DFT results

Calculations on the gas-phase reaction Si(NEtMe)4 → SiH(NEtMe)3 + MeN=CHMe with transition-state theory on ωB97M-V//PBE0-D3(BJ) (remark: not checked against measurements) yield a log10 of the high-pressure rate constant in s⁻¹ (200 °C) of -22.7, a log10 of the high-pressure rate constant in s⁻¹ (300 °C) of -16.4 and a log10 of the high-pressure rate constant in s⁻¹ (400 °C) of -12.0.

With BEEF-vdW on rescaled rev-vdW-DF2 geometries, we obtain for the Al3Sc(111) slab with one Rh atom substituted at the Sc site 0.2 Å below its Al/Sc-terminated surface (remark: the same calculation in rev-vdW-DF2 missed its lab check on pure metals) a substitution energy (Rh taken from solid Rh, Sc returned to solid Sc) of 0.04 eV and a segregation energy (from the like site 4.9 Å deep, negative if this site is favored) of -0.86 eV.